Compound	Space group	System	Theory	Remark	e²qQ/h of ⁴⁷Ti [MHz]
rutile (titanium dioxide)	-	substitutional Fe impurity at the Ti site, charge -1, spin 5/2, about D2h symmetry, nucleus: Ti with 6 O at 1.90 to 2.05 Å, 3.51 Å from the atom with the most spin, mean of 4 alike	DD-PBE0 on HSE06 geometries	not checked against measurements	-14.2
4H-SiC	P63mc	P on C's site next to Ti on Si's site, 4H polytype, charge 0, spin 1/2, on the quasi-cubic site of C and the quasi-cubic site of Si, about Cs symmetry, nucleus: Ti with 4 C at 1.97 to 2.40 Å, 1 P at 2.36 Å and 1 Si at 2.63 Å, part of the defect and with the most spin	DD-PBE0 on HSE06 geometries	not checked against measurements; not fully relaxed	-20.0